Simulation summary

Task: estimate the mBEEF result for Pb4Sr2TeSe5 (C2) (remark: doubtful).
Answer: CBM effective mass 0.22 m_0

Task: estimate the HISS result for a (001) surface slab of In5Ir2 (ca. 11 Å thick, outermost indium exchanged for lanthanum).
Answer: D(E) averaged from about 0.2 eV below to about 0.2 eV above EF 0.264 states/eV per atom

Q: What does DFT-r2SCAN give for a neutral Mg vacancy (4-fold site) in RbMg4Sb3 (R-3m) (32-atom cell)?
A: The average outward breathing displacement of the defect's nearest neighbours is 0.068 angstrom and the maximum displacement of a host atom from its unrelaxed position is 0.268 angstrom.

Task: estimate the DFT-r2SCAN result for a neutral missing zirconium atom (site 1 of 2) in SnZr4C2Sb (P-6m2) (32-atom host supercell).
Answer: D(E) averaged from about 0.4 eV below to about 0.4 eV above EF 0.376 states/eV per atom

Task: estimate the DFT-r2SCAN result for the (110) surface of MoNi2Zn (P4/mmm) (7.4 Å film).
Answer: work function 4.48 eV

Q: What does r²SCAN+SOC give for a neutral missing aluminum atom in Al2La6O (Fm-3m) (36-atom supercell, referenced to the pure elements) (remark: doubtful: it includes the strain energy of another functional's geometry)?
A: The E_form is 2.73 eV.

Q: What does DFT-PBEsol give for the (010) surface of CaZnAs (C2/m) (10.5 Å film)?
A: The surface energy is 0.72 J/m^2.

Task: estimate the DFT (LDA) result for MnFe3N4 (I-42m).
Answer: D(E) averaged from about 0.4 eV below to about 0.4 eV above EF 0.820 states/eV per atom

Q: What does OFR2 give for ZnSnBaSb2 (Cmc21)?
A: The D(E) averaged from about 0.4 eV below to about 0.4 eV above EF is 0.137 states/eV per atom.

Task: estimate the DFT-HSE06 result for cobalt on the silicon site in NiSi (Pmmn) (Co doping level: 25%).
Answer: D(E) averaged from about 0.4 eV below to about 0.4 eV above EF 0.437 states/eV per atom

Q: What does DFT-PBEsol give for Hf3AuN (Pm-3m)?
A: The mean atomic volume is 16.6 Å^3/atom.

Q: What does BEEF-vdW give for tantalum on the zirconium site in MoZrS2Te2 (Cm) (Ta doping level: 16.7%)?
A: The D(E) averaged from about 0.4 eV below to about 0.4 eV above EF is 0.630 states/eV per atom.

Q: What does DFT-PBEsol give for a (111) film of DyAl3 (about 7 Å thick, with Li for the outermost Dy)?
A: The D(E) averaged from about 0.2 eV below to about 0.2 eV above EF is 0.885 states/eV per atom and the largest local magnetic moment (spin contribution) is 4.709 μ_B.

Q: What does DD-r²SCANH+SOC give for Mg3ZnGa2P2N8 (P1)?
A: The theoretical Eg is 4.76 eV.

Q: What does DFT-HSE06 give for oxygen on the nitrogen site (next to 1 Zr) in TiZrBa2N4 (P4mm) (on 1 of 16 sublattice sites) (remark: doubtful)?
A: The theoretical maximum bandgap in the neighbourhood of the Fermi energy is 1.722 eV, the total spin magnetic moment of the cell is 0.249 μ_B and the largest local magnetic moment (spin contribution) is 0.006 μ_B.

Q: What does DFT-HSE06 give for zinc on the silicon site in CuAgSrSi2 (I-4m2) (on 1 of 10 sublattice sites)?
A: The ΔE_sub is 0.47 eV.

Q: What does DFT-r2SCAN give for a neutral missing zirconium atom (next to 2 Y and 10 Zr) in Zr11Y (P6/mmm) (36-atom host supercell)?
A: The average outward breathing displacement of the defect's nearest neighbours is -0.001 angstrom and the maximum displacement of a host atom from its unrelaxed position is 0.086 angstrom.

Task: estimate the PET-OMat-S (machine-learned potential) result for ZrMgN2 (Pnma).
Answer: heat of formation -1.42 eV per atom

Q: What does DFT-PBEsol give for AlPt2Y(10-10) surface (P63/mmc) (11.2 Å thin film)?
A: The surface energy is 2.01 J/m^2.

Task: estimate the AM05 result for cadmium on the indium site (site 1 of 3) in In3NAsSb (Imm2) (on 1 of 15 sublattice sites).
Answer: D(E) averaged from about 0.4 eV below to about 0.4 eV above EF 0.160 states/eV per atom

Q: What does DFT-r2SCAN give for a neutral Ag vacancy in Co4Ni3Ag (P2/m) (32-atom cell)?
A: The average outward breathing displacement of the defect's nearest neighbours is -0.066 angstrom and the maximum displacement of a host atom from its unrelaxed position is 0.181 angstrom.

Q: What does r²SCAN+SOC give for niobium on the tantalum site in WTaSi (Pnma) (on 1 of 8 sublattice sites)?
A: The ΔE_sub is -0.15 eV.

Task: estimate the DFT-r2SCAN result for KO3Br (R3m).
Answer: theoretical Eg 4.06 eV

Q: What does r²SCANh give for monazite-type SrSeO4?
A: The theoretical maximum bandgap in the neighbourhood of the Fermi energy is 5.756 eV and the theoretical gap between the highest occupied and lowest unoccupied levels is 5.756 eV.